crystal; symmetry; method; result; experiment
KSe; #189; PBE; "crystal density 2.74 g/cm^3; energy relative to competing phases -32 meV/atom; cohesive energy of the solid 2.70 eV/atom"; -
K2Fe6O9; #5; r2SCAN+U; "crystal density 3.63 g/cm^3; energy relative to competing phases 130 meV/atom"; -
AgTaSiO5; #15; PBE; "crystal density 6.27 g/cm^3; energy relative to competing phases 24 meV/atom; cohesive energy of the solid 6.13 eV/atom"; -
Be4Al4C5; R3m; PBE; "crystal density 2.76 g/cm^3; energy relative to competing phases 48 meV/atom; cohesive energy of the solid 5.34 eV/atom"; -
CsFe2O4; #8; r2SCAN+U; "crystal density 4.02 g/cm^3; energy relative to competing phases 105 meV/atom"; -
HgF2; #62; r²SCAN; "crystal density 10.19 g/cm^3; energy relative to competing phases 9 meV/atom; cohesive energy of the solid 2.35 eV/atom"; HgF2 (Fm-3m): cohesive energy 2.25 eV per atom (heats of formation)
LaIr3B; #221; PBE; "crystal density 15.10 g/cm^3; energy relative to competing phases 149 meV/atom; cohesive energy of the solid 6.97 eV/atom; N(EF) 0.59 per eV per atom"; -
Cu3Mg2V2O10; #164; r²SCAN; "crystal density 2.81 g/cm^3; energy relative to competing phases 37 meV/atom; cohesive energy of the solid 5.14 eV/atom"; -